PBEsol run on SiGe2N4 in P21/m, (010) surface, 6.0 Å film finished: surface formation energy = 2.28 J/m²
PBE run on S1 Se1 Zn2 in Pmn2₁, orthorhombic (remark: doubtful: it includes the strain energy of another functional's geometry) finished: ΔEf = -0.65 eV/atom
AM05 run on Br1 Mg2 P1 in P6̄m2, hexagonal finished: calculated E_gap = 0.74 eV
PBEsol run on PdNi intermetallic in P3̄m1, trigonal finished: cell volume per atom = 12.7 Å³/atom
PBEsol run on Ga2AlN2As in P3m1, C substituting for N (next to 4 Ga), 1 in 8 finished: substitutional energy = 1.03 eV
LDA run on As1 Ga4 In2 Sb5 in Pm, monoclinic, Si replacing In (Si_In) (next to 4 Sb), on 1 of 4 sublattice sites (remark: doubtful) finished: density of states within about 0.4 eV of the Fermi energy = 0.134 states/eV per atom
rSCAN run on NaCl-type InAs finished: density of states within about 0.2 eV of the Fermi energy = 0.522 states/eV per atom, mean carrier speed at the Fermi energy = 8.124 10⁵ m/s
vdW-DF run on nickel oxide (NiO) in I4/mmm, tetragonal, +2.4% biaxial strain in the (001) plane (remark: not the ground state) finished: density of states within about 0.4 eV of the Fermi energy = 0.505 states/eV per atom, spin polarisation in the vicinity of the Fermi level = -14.81 %, maximum atom-resolved spin moment = 1.515 Bohr magnetons; vs measured: unstrained NiO (rock salt, Fm-3m): ordered moment 2 μB (for Ni)